With HSE06 with spin–orbit coupling, we obtain for the interface of Cd<sub>0.6875</sub>Mg<sub>0.3125</sub>S<sub>0.5</sub>Se<sub>0.5</sub> with ZnSe<sub>1−x</sub>Te<sub>x</sub> (x = 0.6875), coherently strained to (001)-oriented InP an electron barrier from the first layer into the second of 0.779 eV, a hole barrier from the first layer into the second of -1.184 eV, a calculated first layer's gap of 2.259 eV and a calculated second layer's gap of 1.854 eV.